{"formula": "a-HfO₂ slab with 6.7 surface OH per nm²", "case": "reaction Ru(tmm)(CO)3 → Ru(tmm)(CO)2* + CO (Ru(tmm)(CO)3 = tricarbonyl(trimethylenemethane)ruthenium) at a full inhibitor layer of ethanol (bound by EtOH + OH* → C2H5O* + H2O; 5.9 per nm²), less one molecule per cell,, A = 1.19 nm², P = 10 Pa", "xc": "transition-state theory on optB88-vdW//r2SCAN+rVV10", "remark": "not checked against measurements; one patch of a glass that a learned potential made; with estimated vibrations", "Arrhenius activation energy of the reaction from the adsorbed state at 250 °C [eV]": 2.27, "log10 of the rate constant from the adsorbed state in s⁻¹ at 250 °C": -8.7, "log kb (base 10, backward reaction, s⁻¹) at 250 °C": 11.4, "Ea,des of the gaseous product at 250 °C (Arrhenius) [eV]": 0.42, "log10 of the rate coefficient for desorption of the gaseous product in s⁻¹ at 250 °C": 9.8, "log10 of the reaction probability at 250 °C": -21.0}
{"formula": "pristine Ru(0001)", "case": "reaction MoO2Cl2 → MoO2Cl* + Cl* at a full inhibitor layer of pyridine (bound by pyridine → pyridine*; 2.5 per nm²), A = 1.57 nm², P = 10 Pa", "xc": "transition-state theory on rev-vdW-DF2//r2SCAN+rVV10", "remark": "not checked against measurements; a lower path may exist; from a constrained structure, not a true saddle; the inhibitors move aside, over an unknown barrier; the top may be a constrained point on the way into the layer; with estimated vibrations", "Arrhenius activation energy of the reaction from the adsorbed state at 400 °C [eV]": 1.44, "log10 of the rate constant from the adsorbed state in s⁻¹ at 400 °C": 2.4, "log kb (base 10, backward reaction, s⁻¹) at 400 °C": -3.1, "log10 of the reaction probability at 400 °C": -2.0}
{"formula": "Cu₂O(100) model of the Cu native oxide, with 5.6 bridging OH sites per nm²", "case": "reaction HfCl4 → HfCl3* + Cl* at a full inhibitor layer of (dimethylamino)trimethylsilane (bound by SiMe3(NMe2) + H* → SiC3H9* + C2H7N; 2.8 per nm²), less one molecule per cell,, A = 1.43 nm², P = 10 Pa", "xc": "transition-state theory on r2SCAN+rVV10", "remark": "not checked against measurements; from a constrained structure, not a true saddle; with estimated vibrations", "Arrhenius activation energy of the reaction from the adsorbed state at 250 °C [eV]": 0.42, "log10 of the pre-exponential factor for the reaction from the adsorbed state in s⁻¹ at 250 °C": 14.1, "log10 of the rate constant from the adsorbed state in s⁻¹ at 250 °C": 10.0, "log kb (base 10, backward reaction, s⁻¹) at 250 °C": 7.3, "log10 of the forward rate per site in s⁻¹ at 250 °C, ignoring the reverse reaction": 4.1}
{"formula": "bare W(110)", "case": "reaction MoOCl4 → MoOCl3* + Cl* at a full inhibitor layer of butanethiol (bound by BuSH → C4H9* + S* + ½ H2; 2.7 per nm²), less one molecule per cell,, 1.48 nm² cell, gas at 10 Pa", "xc": "transition-state theory on rev-vdW-DF2//r2SCAN+rVV10", "remark": "not checked against measurements; with estimated vibrations", "Arrhenius activation energy of the reaction from the adsorbed state at 400 °C [eV]": 0.24, "log10 of the rate constant from the adsorbed state in s⁻¹ at 400 °C": 11.4, "log10 of the forward rate per site in s⁻¹ at 400 °C, ignoring the reverse reaction": 4.1}
{"formula": "clean TiN (100) facet", "case": "reaction [CHO2]* + MoO2Cl2 → Cl* + [CHO2]MoO2Cl* at a full inhibitor layer of HCOOH (bound by HCOOH → CHO2* + ½ H2; 5.6 per nm²), A = 1.78 nm², P = 10 Pa", "xc": "transition-state theory on optB88-vdW//r2SCAN+rVV10", "remark": "not checked against measurements; from a constrained structure, not a true saddle; the constraint may raise the top; with estimated vibrations", "Arrhenius activation energy of the reaction from the adsorbed state at 400 °C [eV]": 0.87, "log10 of the rate constant from the adsorbed state in s⁻¹ at 400 °C": 4.0, "log10 of the forward rate per site in s⁻¹ at 400 °C, ignoring the reverse reaction": -4.7}
{"formula": "a-SiO₂ slab with 4.1 surface OH per nm²", "case": "reaction O-H* + HfCpCl3 → O-Hf(C5H5)Cl2* + HCl (HfCpCl3 = trichloro(cyclopentadienyl)hafnium) at a full inhibitor layer of bis(dimethylamino)dimethylsilane (bound by SiMe2(NMe2)2 + H* → SiC4H12N* + C2H7N; 2.1 per nm²), A = 1.45 nm², P = 10 Pa", "xc": "transition-state theory on optB88-vdW//r2SCAN+rVV10", "remark": "not checked against measurements; one patch of a glass that a learned potential made; the slab has a lower form; with estimated vibrations", "Arrhenius activation energy of the reaction from the adsorbed state at 250 °C [eV]": 1.08, "log10 of the rate constant from the adsorbed state in s⁻¹ at 250 °C": 0.8, "log kb (base 10, backward reaction, s⁻¹) at 250 °C": 10.8, "log10 of the reaction probability at 250 °C": -8.4}
{"formula": "non-crystalline Si₃N₄ with 4.3 surface NH₂ and 4.3 surface NH per square nanometer", "case": "reaction [C4H10N]H* + HfCp(NMe2)3 → [C4H10N]Hf(C5H5)(NMe2)2* + HNMe2 (HfCp(NMe2)3 = (cyclopentadienyl)tris(dimethylamido)hafnium) at a full inhibitor layer of butylamine (bound by BuNH2 → C4H11N*; 1.7 per nm²), less one molecule per cell,, A = 1.16 nm², P = 10 Pa", "xc": "transition-state theory on ωB97M-V//r2SCAN+rVV10", "remark": "not checked against measurements; its edge-sharing tetrahedra may be unusually reactive; one patch of a glass that a learned potential made; the slab has a lower form; with estimated vibrations", "Arrhenius activation energy of the reaction from the adsorbed state at 250 °C [eV]": 0.69, "log10 of the rate constant from the adsorbed state in s⁻¹ at 250 °C": 5.2, "log kb (base 10, backward reaction, s⁻¹) at 250 °C": 10.5, "log10 of the reaction probability at 250 °C": -2.4}
{"formula": "amorphous Si₂N₂O surface terminated with 1.7 NH₂, 3.4 OH and 3.4 NH groups per nm²", "case": "reaction N-H* + PCl3 → N-PCl2* + HCl, A = 1.18 nm², P = 10 Pa", "xc": "transition-state theory on r2SCAN+rVV10", "remark": "this method missed its lab check on sticking probabilities; its edge-sharing tetrahedra may be unusually reactive; one patch of a glass that a learned potential made; the saddle covers only part of the step; the slab has a lower form", "Arrhenius activation energy of the reaction from the adsorbed state at 250 °C [eV]": 0.93, "log10 of the pre-exponential factor for the reaction from the adsorbed state in s⁻¹ at 250 °C": 11.1, "log10 of the rate constant from the adsorbed state in s⁻¹ at 250 °C": 2.1, "log10 of the reaction probability at 250 °C": -9.9}
{"formula": "bare Mo(110)", "case": "reaction Mo(NMe2)4 → Mo(NMe2)3* + NMe2* (Mo(NMe2)4 = tetrakis(dimethylamido)molybdenum) at a full inhibitor layer of bis(dimethylamino)dimethylsilane (bound by SiMe2(NMe2)2 → SiC6H17N2* + ½ H2; 2.0 per nm²), less one molecule per cell,, 1.54 nm² cell, gas at 10 Pa", "xc": "transition-state theory on rev-vdW-DF2//r2SCAN+rVV10", "remark": "not checked against measurements; from a constrained structure, not a true saddle; the inhibitors move aside, over an unknown barrier; with estimated vibrations", "Arrhenius activation energy of the reaction from the adsorbed state at 250 °C [eV]": 0.34, "log10 of the rate constant from the adsorbed state in s⁻¹ at 250 °C": 9.8, "log kb (base 10, backward reaction, s⁻¹) at 250 °C": 6.8, "log10 of the forward rate per site in s⁻¹ at 250 °C, ignoring the reverse reaction": 4.1}
{"formula": "a-TiO₂ slab with 4.1 surface OH per nm²", "case": "reaction [C2H3O2]* + Hf(NMe2)4 → NMe2* + [C2H3O2]Hf(NMe2)3* (Hf(NMe2)4 = tetrakis(dimethylamido)hafnium) at a full inhibitor layer of acetic acid (bound by AcOH + OH* → C2H3O2* + H2O; 4.1 per nm²), A = 1.46 nm², P = 10 Pa", "xc": "transition-state theory on r2SCAN+rVV10", "remark": "not checked against measurements; a higher saddle may lie on the way; an unconfirmed saddle; one patch of a glass that a learned potential made; with estimated vibrations", "Arrhenius activation energy of the reaction from the adsorbed state at 250 °C [eV]": 0.65, "log10 of the pre-exponential factor for the reaction from the adsorbed state in s⁻¹ at 250 °C": 13.1, "log10 of the rate constant from the adsorbed state in s⁻¹ at 250 °C": 6.9, "log10 of the forward rate per site in s⁻¹ at 250 °C, ignoring the reverse reaction": -2.8}
{"formula": "a-Al₂O₃ slab with 7.2 surface OH per nm²", "case": "reaction [C2H5O]* + MoOCl4 → Cl* + [C2H5O]MoOCl3 at a full inhibitor layer of ethanol (bound by EtOH + OH* → C2H5O* + H2O; 5.4 per nm²), A = 1.11 nm², P = 10 Pa", "xc": "transition-state theory on optB88-vdW//r2SCAN+rVV10", "remark": "not checked against measurements; from a constrained structure, not a true saddle; one patch of a glass that a learned potential made; the slab has a lower form; with estimated vibrations", "Arrhenius activation energy of the reaction from the adsorbed state at 400 °C [eV]": 0.38, "log10 of the rate constant from the adsorbed state in s⁻¹ at 400 °C": 10.0, "log kb (base 10, backward reaction, s⁻¹) at 400 °C": 8.3, "log10 of the reaction probability at 400 °C": -2.2}
{"formula": "Si0.5Ge0.5(100)-(2×1), with one Cl on each dimer atom", "case": "reaction BCl3 → BCl2* + Cl* (with further changes of bonds, opening one of the surface's Si-Ge bonds), 1.22 nm² cell, gas at 10 Pa", "xc": "transition-state theory on optB88-vdW//r2SCAN+rVV10", "remark": "r2SCAN+rVV10 missed its lab check on sticking probabilities; one random arrangement of the alloy", "Arrhenius activation energy of the reaction from the adsorbed state at 250 °C [eV]": 1.67, "log10 of the rate constant from the adsorbed state in s⁻¹ at 250 °C": -4.6, "log10 of the forward rate per site in s⁻¹ at 250 °C, ignoring the reverse reaction": -13.4}